the Ti4Ru5Sn (1 1 0) surface (space group P4/mmm, No. 123) (film 4.3 angstroms in thickness) was studied in GGA-PBEsol, where its work function equals 4.6 eV.
Within r²SCAN, BaSr3Mg4Ag4 (space group Amm2, No. 38) is found to have a density of 4.399 g/cm³, a mean distance to the nearest neighbour of 3.063 Å, a lattice constant a of 6.541 Å, a lattice constant b of 6.536 Å, a lattice constant c of 16.40 Å and a mean distance from Ba to its 9 nearest neighbours of 3.596 Å.
Within LDA, a rhenium substitutional on silicon in quartz (SiO2) (space group P3_221, No. 154) (substitution level 1/9) (remark: doubtful: differences from other cells or methods may come from unequal k-meshes, smearings or other settings) is found to have a largest spin moment on one atom of 0.736 μB.
Within AM05, a gold substitutional on nickel (site 2 of 2) in Ni2AgCuIn8 (space group P422, No. 89) (substitution level 1/4) (remark: doubtful: it includes the strain energy of another functional's geometry) is found to have a substitution energy of 0.0 eV.
the MnFeCoPd (1 1 0) surface (space group P4mm, No. 99) (film 3.8 angstroms in thickness) was studied in r²SCAN, where its density of states within about 0.2 eV of the Fermi level equals 0.585 states/eV per atom, its spin polarisation near the Fermi level equals -41.46 % and its largest spin moment on one atom equals 4.181 μB.
Within LDA, the Co2AuCu3Sn6 (11-20) surface (space group P312, No. 149) (film 10.6 angstroms in thickness) is found to have a density of states within about 0.2 eV of the Fermi level of 0.681 states/eV per atom.
the LuNi (0 1 0) surface (space group Pnma, No. 62) (film 4.0 angstroms in thickness) was studied in HSE, where its density of states within about 0.2 eV of the Fermi level equals 0.300 states/eV per atom.
Within r²SCAN, the Cd2Hg2STe3 (11-20) surface (space group R3m, No. 160) (film 9.0 angstroms in thickness) is found to have a mean distance to the nearest neighbour of 2.670 Å, a distance between the film's outermost nuclei of 7.611 Å and a shortest distance between two atoms of 2.456 Å.
Within MVS, the fcc Co (1 1 1) surface (film 6.0 angstroms in thickness) is found to have a net moment of 1.9 μB/atom.
The neutral platinum vacancy in TiPtNiZn (space group I-4m2, No. 119) (32-atom supercell, referenced to the pure elements) was studied in PET-MAD-S 1.6 (machine-learned potential), where its defect formation energy equals 3.1 eV.
Within r²SCAN, Ga7AlP6As2 (space group Cmm2) is found to have a lattice constant a of 7.794 Å, a lattice constant b of 7.794 Å and a lattice constant c of 11.00 Å.
Within PET-OMAD-S (machine-learned potential), a neutral hydrogen interstitial in Mg4Pd3 (space group R-3, No. 148) (supercell of 28 atoms, under palladium-rich conditions) is found to have a defect formation energy of -0.1 eV.
the Ag2TlAsS4 (0 1 0) surface (space group I222, No. 23) (film 6.8 angstroms in thickness) was studied in HSE, where its electron affinity equals 3.3 eV.
Within GGA-PBEsol, a hafnium substitutional on titanium (site 2 of 3) in Ti5Ru6Zn (space group C2/m, No. 12) (substitution level 1/10) is found to have a substitution energy of 0.1 eV.
Within SOGGA, Pb substituting for Mg (site 5 of 7) in Mg14ZrAl (space group Amm2) (1 in 28) is found to have a density of states within about 0.4 eV of the Fermi level of 0.481 states/eV per atom.
Within vdW-DF2, a neutral Na vacancy (site 1 of 2) in Na2SrPbCl6 (space group R3) (40-atom cell) is found to have a net spin moment of the cell of 0.993 μB and a largest spin moment on one atom of 0.049 μB.
CoNiSi2 (space group Pmc21) was studied in MACE-MPA-0 (machine-learned potential), where its volume equals 12 Å³/atom.
Within r2SCAN+D3(BJ), an aluminum substitutional on gallium (site 3 of 4) in Ga4SeS3 (space group P-6m2, No. 187) (substitution level 1/32) is found to have a substitution energy of -0.5 eV.
Within HSE, a palladium substitutional on vanadium in spinel Mg2VO4 (substitution level 1/4) is found to have a spin polarisation near the Fermi level of -2.86 %, a net spin moment of the cell of 5 μB and a largest spin moment on one atom of 1.609 μB.
The (110) surface of InSn2Sb (space group I-42d) (4.6 Å film) was studied in r²SCAN, where its surface energy equals 0.5 J/m2.
A neutral lithium interstitial in RbNaPtAs2 (space group C2/c, No. 15) (30-atom supercell) was studied in r²SCAN, where its largest shift of a host atom equals 0.854 Å.
A sheet of NaH3O2 (space group Pbca) (1 layer) was studied in r2SCAN+D3(BJ), where its calculated band gap equals 5.0 eV.
Within GGA-PBEsol, a magnesium substitutional on zinc in Ag3Zn2Al6 (space group R-3m, No. 166) (substitution level 1/8) is found to have a substitution energy of -0.1 eV.
Within HISS, Nb5W2 (space group I4/mmm, No. 139) is found to have a density of states within about 0.2 eV of the Fermi level of 0.801 states/eV per atom.
Within HSE, Al substituting for Ga (site 3 of 3) in Sr2Ga3 (space group C2/c) (1 in 18) (remark: doubtful: it includes the strain energy of another functional's geometry) is found to have a substitution energy of 0.5 eV.
Within r²SCAN, a chlorine substitutional on oxygen (site 11 of 14) in La2Si2O7 (space group P1, No. 1) (substitution level 1/28) is found to have a lattice constant a of 6.848 Å, a lattice constant b of 7.056 Å, a lattice constant c of 7.167 Å, a mean distance from the doped site to its nearest neighbour of 2.074 Å and a change in volume per atom of 2.886 %.
Within r²SCAN, a zirconium substitutional on tantalum in TaCoSi (space group F-43m, No. 216) (substitution level 1/8) is found to have a substitution energy of 0.4 eV.
A gallium substitutional on aluminum in Ti6Al2N (space group P-3m1, No. 164) (substitution level 1/6) was studied in optB88-vdW (remark: doubtful: it includes the strain energy of another functional's geometry), where its substitution energy equals -0.2 eV.
Sn substituting for Ga (next to 1 In and 3 Se) in InGaSe2 (space group P-6m2) (1 in 12) was studied in r2SCAN+D3(BJ), where its lattice constant a equals 3.912 Å, its lattice constant c equals 32.96 Å, its mean distance from the doped site to its 4 nearest neighbours equals 2.774 Å and its change in volume per atom equals 1.328 %.
Within PBEsol+D3(BJ), CaAu2Al (space group R-3m) (remark: doubtful: it includes the strain energy of another functional's geometry) is found to have an energy of formation of -0.6 eV/atom.
Within MACE-MPA-0 (machine-learned potential), a strontium substitutional on lanthanum in La2BiS (space group R-3m, No. 166) (substitution level 1/14) is found to have a substitution energy of 0.3 eV.
Within GGA-PBEsol, the Nb2Mo3 (1 1 0) surface (space group P4/mmm, No. 123) (film 6.7 angstroms in thickness) is found to have a work function of 4.7 eV.